compound; symmetry; method; contrast of the mask's dense lines [%]; mask's difference in best focus between two pitches [nm]
face-centered cubic Pt; -; Meep, on r²SCAN; 98.0; 7.6
Ba₂BiO₄; No. 139; Meep, on r²SCAN; 100; 11.0
CsHg₃Bi; No. 107; Meep, on r²SCAN+rVV10; 95.0; 15.7
Mn₆FeCo₅; No. 71; Meep, on r²SCAN; 92.9; 13.4
LiY₂Al₂O₅S₂; No. 71; Meep, on r²SCAN; 99.9; 11.8
Mg₅Pd₂Ga₅; No. 12; Meep, on r²SCAN; 93.9; 17.6
Heusler Rh₂MnGe; -; Meep, on r²SCAN; 96.5; 6.5
Co₇Pd; No. 187; Meep, on r²SCAN; 93.9; 11.7